First-principles data

formula	case	method	remark	result
gas-phase reaction PH2(CF3) → PH + CHF3	-	transition-state theory on CCSD(T)//ωB97M-V	not checked against measurements; the products need a change of spin	log10(k∞/s⁻¹) at 200 °C -20.1; log10(k∞/s⁻¹) at 300 °C -14.2; log10(k∞/s⁻¹) at 400 °C -10.0
SiH2(CH3)2 + SiH2 → CH3SiH(CH3)SiH3 (insertion, gas phase)	-	CCSD(T)//ωB97X-D3(BJ)	-	ΔH of reaction at 298 K -220.7 kJ/mol
4H-SiC (P63mc) doped with bismuth to 1.3×10²¹ cm⁻³ (2.78% of the silicon sites)	uncharged dopants in a regular array, each on a quasi-cubic site next to 4 carbon atoms, r2SCAN lattice as before doping, 3m symmetry at the dopant, SOC ignored	LAK on r2SCAN geometries	not checked against measurements; another form is close in energy, and other methods may prefer it; its carriers are neither clearly free nor bound	computed energy gap change due to doping, between the band edges of host character -0.153 eV
gaseous WF3(NH2)	name: amidotrifluorotungsten	ωB97X-D3(BJ)	-	largest ∠F–W–N 180 °
reaction Cu(hfac)(vtms)* + O* → Cu(CF3C(O)CC(CF3)O)(vtms)* + OH* on Cu(111)	hfac: hexafluoroacetylacetonate, vtms: vinyltrimethylsilane, SiC5H12	harmonic transition-state theory on r2SCAN+rVV10//rev-vdW-DF2	the same calculation in rev-vdW-DF2 missed its lab check on barriers	base-10 logarithm of the per-site forward rate constant in s⁻¹ at 200 °C and unit coverages 0.1; base-10 logarithm of the per-site forward rate constant in s⁻¹ at 300 °C and unit coverages 2.3; base-10 logarithm of the per-site forward rate constant in s⁻¹ at 400 °C and unit coverages 3.8; log10 of the reverse reaction rate per site in s⁻¹ at unit coverages and 300 °C -0.8
Al2O3(0001) (α phase, clean surface)	surface Al atom (bonded to 3 O, and to Br of the adsorbate; 0.5 Å above the adsorbate-free surface's top heavy atom) beside reacted SiBr4 (split into Br3Si (on Al and O) and Br (on Al)), surface coverage 0.73 nm⁻²	HSE06 ΔSCF on r2SCAN+rVV10 geometries	its lab check passed, but had no case like this; other products may be lower	Al 2p3/2 core-level shift with respect to the substrate line -0.77 eV
cubic Y2O3	vacancy-vacancy pair (Va(O)–Va(O)), charge +1, spin 1/2, about C2 symmetry, nucleus: Y with 5 O at 2.21 to 2.29 Å, 4.15 Å from the atom with the most spin, mean of 2 alike	HSE06	hardly checked against measurements for such a metal; the orbital term is left out, and may be large; the isotropic part lacks core polarization	smallest-magnitude principal value of the ⁸⁹Y hyperfine tensor -15.0 MHz; yttrium-89 principal hyperfine coupling of intermediate magnitude -15.2 MHz; largest-magnitude principal component of A(⁸⁹Y) -24.0 MHz
gas-phase EI fragmentation pathway SiF(SH) + e⁻ → [SiF]⁺ + SH + 2e⁻	-	B2GP-PLYP-D3(BJ)//ωB97X-D3(BJ)	not checked against measurements	minimum energy thermochemically required for the reaction at 0 K 11.02 eV